According to HISS, AlAg2BaS4 (I-42m) has a calculated bandgap energy of 0.00 eV.
According to DFT-HSE06, RuP4 (C2221) (lattice fixed to that of FeP4) has a calculated bandgap energy of 1.33 eV. As measured, unstrained RuP4 (r, CdP4 type, P21/c) has a band gap of 0.38 eV (powder, 300 to 500 K, thermal gap, twice the resistivity activation energy, resistivity vs temperature).
At the AK13 level, orthorhombic-I HfO2 (Pbca) (applied [001]–[010] shear of +3%) shows a calculated bandgap energy of 5.20 eV. Experimentally, unstrained HfO2 (phase not stated) has a band gap of 5.8 eV (approximate value).
According to DFT-HSE06, Mn5Fe (P4/mmm) (lattice fixed to that of FeNi5) has a calculated bandgap energy of 0.00 eV.
According to DFT-HSE06, SnW3Se5Te3 (P3m1) has a calculated bandgap energy of 0.00 eV.
According to TPSS, BiInCs2Br6 (Fm-3m) ((001) biaxial strain, ε∥ = +2%, ε⊥ = 0) has a calculated bandgap energy of 1.22 eV.
According to DFT-r2SCAN, VHfSi (P4/nmm) has a calculated bandgap energy of 0.00 eV.
At the TPSSh level, wurtzite-stannite Cu2HgGeS4 (Pmn21) shows a calculated bandgap energy of 0.93 eV. In experiments on it, the band gap is 1.6 eV (high-temperature orthorhombic).
According to v2-sregTM, Ba2Mg4GaSn3 (P-4m2) (+1% uniaxial strain along [001]) has a calculated bandgap energy of 0.00 eV.
According to DFT-PBEsol, CoPt (P-3m1) (on the lattice of CoNi) has a calculated bandgap energy of 0.00 eV. Measurements on unstrained CoPt (P4/mmm) find a band gap of 0 eV (metallic, no gap).
At the optB88-vdW level, CsRbZnFeH6 (P3m1) shows a calculated bandgap energy of 1.53 eV.
According to DFT-PBEsol, BiFeTi3Sc3Sb (P-6) has a calculated bandgap energy of 0.00 eV.
At the HSEsol level, Cu2MgBaP2 (P-3m1) shows a calculated bandgap energy of 0.00 eV.
At the DFT-HSE06 level, ScGaAl2P4 (C2/m) shows a calculated bandgap energy of 0.00 eV.
At the HSE06+D3(BJ) level, BrI (Cmcm) (started as Cmcm) shows a calculated bandgap energy of 1.74 eV.
At the DD-PBE0 level, Nb6Ti7Li2O30 (P3) (-1.5% [1-100] uniaxial strain) shows a calculated bandgap energy of 4.10 eV.
At the DFT-r2SCAN level, Tl2GeSe3 (P-1) ((001) biaxial strain, ε = -0.75%) shows a calculated bandgap energy of 1.35 eV. Experimentally, unstrained Tl2GeSe3 (triclinic, P-1) has a band gap of 1.7 eV.
At the mBEEF level, Ni3Cu3Mo2 (P-6m2) (applied [0001]–[11-20] shear of +3.6%) shows a calculated bandgap energy of 0.00 eV.
At the AM05 level, MnV11 (Immm) shows a calculated bandgap energy of 0.00 eV.
According to SOGGA, CdNa2GeSe3Te (Cm) has a calculated bandgap energy of 0.52 eV.
At the HSEsol level, Sc2Hf3N4 (P-3m1) shows a calculated bandgap energy of 0.00 eV.
According to DFT-PBEsol, Ga7P2Bi2Sb3 (R3m) (at 4 GPa) has a calculated bandgap energy of 0.00 eV.
At the AM05 level, Fe4MnTi (F-43m) (applied [001]–[110] shear of +3.38%) shows a calculated bandgap energy of 0.00 eV.
According to AM05, CuNi2 (P-3m1) has a calculated bandgap energy of 0.00 eV.
According to DFT (LDA), MgRu2CoC (P4/mmm) has a calculated bandgap energy of 0.00 eV.
At the DFT-r2SCAN level, Heusler Ni2MnSb (Fm-3m) shows a calculated bandgap energy of 0.00 eV.
At the DFT-PBEsol level, Ti4Nb3Ge4 (Immm) shows a calculated bandgap energy of 0.00 eV.
According to DFT-PBEsol, Ni2B3 (P63/mmc) has a calculated bandgap energy of 0.00 eV.
At the r²SCAN+SOC level, Pt3ReY2Si4 (P-4m2) shows a calculated bandgap energy of 0.00 eV.
At the rev-vdW-DF2 level, ZnGa2S4 (P-3m1) (on the lattice of ZnIn2S4) shows a calculated bandgap energy of 0.23 eV.
At the optB88-vdW level, Bi2Sc2Sb2Te9 (Cm) shows a calculated bandgap energy of 0.63 eV.
According to PBEsol+D3, AlGa2In3P6 (Pm) (applied [010]–[100] shear of +6.75%) has a calculated bandgap energy of 0.91 eV.